Simulation summary

Formula  Space group  Case  Method  Remark  Result
cubic gold  Fm-3m  Cu substitutional  optB86b-vdW on r2SCAN geometries  not checked against measurements  Cu defect formation energy (reference: elemental bulk Cu) 0.00 eV
monoclinic hafnium oxide  -  S on the O site complexed with In on the Hf site, charge 0, spin 1/2, on the O site with 3 Hf at a mean 2.08 Å, about C1 symmetry, nucleus: O with 2 Hf at 2.06 to 2.07 Å, 1 In at 2.34 Å and 1 S at 2.36 Å, 2.36 Å from the atom with the most spin  HSE06  this charge is never the stable one  ¹⁷O A-tensor eigenvalue of smallest magnitude -5.57 MHz; ¹⁷O principal hyperfine coupling constant (middle by magnitude) -6.96 MHz; ¹⁷O HFC principal value Aii (greatest in magnitude) -185 MHz; core contribution to the ¹⁷O Fermi contact term 51.5 MHz
non-crystalline InGaZnO4  -  O atom (of a hydroxyl; neighbours Zn at 2.03 Å (which has 4 O), Zn at 2.07 Å (5 O), In at 2.35 Å (6 O); H at 0.970 Å; 0.97 Å from the defect) at interstitial H (charge +1; as a hydroxyl; nearest metals In at 2.5 Å, Zn at 2.5 Å, Zn at 2.5 Å, Ga at 2.8 Å and Zn at 3.1 Å)  HSE06 on r2SCAN geometries  such values missed their lab check; a learned potential made the glass  NQCC C_Q for ¹⁷O -5.98 MHz; asymmetry parameter of the nuclear quadrupole interaction 0.31
chlorinated α-Al2O3(0001), with 5.1 terminal Cl and 5.1 bridging OH per nm²  -  reaction O-H* + ZrCl4 → O-ZrCl3* + HCl (first ligand exchange), 1.37 nm² cell  r2SCAN+rVV10  not checked against measurements  reactant adsorption energy (negative if bound) -0.40 eV; overall reaction energy ΔE (isolated reactants → isolated products) 1.31 eV; final-state energy with the by-product desorbed, referenced to the isolated reactants (best site found) 1.12 eV; relative energy of the adsorbed product state before desorption (separated reactants = 0) 1.56 eV
Co(acac)2 + SiHCl3 → Co(SiCl3)(acac) + Hacac (gas-phase silylation)  -  Hacac: acetylacetone (enol), acac: acetylacetonate  ωB97M-V//ωB97X-D3(BJ)  not checked against measurements; the saddle lies below the separated products  H(TS) − H(separated reactants) at 298 K on the quartet path 134.8 kJ/mol
Si(100)-2×1 with the dangling bond of every dimer atom saturated by one H  -  etch step (*Si)2(*SiH)Si(OCH3) + HCl(g) → (*Si)2SiCl(OCH3) + *SiH2 (HCl breaking the Si-Si dimer bond), in-plane cell area of 1.18 nm²  r2SCAN+rVV10  not checked against measurements  reactant adsorption energy (negative if bound) -0.37 eV; ΔE (separated reactants → product) -1.02 eV
perovskite SrZrO3 supercell of 8 formula units with 1 Zr replaced by Y and another 1 by Ta  -  most stable configuration found, fully relaxed, P-1 symmetry, pseudocubic a ≤ b ≤ c  PBEsol on r2SCAN+rVV10 geometries  not checked against measurements  a-axis Born effective charge averaged over the Sr atoms 2.45 e; ⟨Z*bb⟩ of Sr 2.49 e; avg. Sr Born effective charge (BEC, cc component) 2.55 e; a-axis Born effective charge averaged over the Zr atoms 5.90 e; ⟨Z*bb⟩ of Zr 5.88 e; avg. Zr Born effective charge (BEC, cc component) 5.91 e
ordered Hf0.5Zr0.5O2  Pc  Co on the Hf site, polar orthorhombic phase, Hf and Zr in alternate (001) planes, charge -1, spin 2, about C1 symmetry, nucleus: O with 2 Zr at 2.09 to 2.22 Å, 1 Co at 2.22 Å and 1 Hf at 2.23 Å, 2.22 Å from the atom with the most spin  HSE06  -  ¹⁷O A-tensor eigenvalue of smallest magnitude -5.65 MHz; ¹⁷O principal hyperfine coupling constant (middle by magnitude) -6.20 MHz; ¹⁷O HFC principal value Aii (greatest in magnitude) -16.5 MHz; core contribution to the ¹⁷O Fermi contact term 2.59 MHz